Computed values

intermetallic NiGaSn (F-43m); r²SCAN, for the best-conducting or the mean polarisation (remark: above a zero of ε1 at 1.72 eV that is too damped to count); energy of the lowest plasmon for the best-conducting or the mean polarisation 14.85 eV
barium gold oxide Ba3Au2O (Cmcm); r²SCAN+rVV10, for the best-conducting or the mean polarisation; energy of the lowest plasmon for the best-conducting or the mean polarisation 2.11 eV
La4Bi3Se (P2/c); r²SCAN, for the best-conducting or the mean polarisation; energy of the lowest plasmon for the best-conducting or the mean polarisation 0.84 eV
Ti8Si (I4/mmm); r²SCAN, for the best-conducting or the mean polarisation (remark: above a zero of ε1 at 2.08 eV that is too damped to count); energy of the lowest plasmon for the best-conducting or the mean polarisation 17.52 eV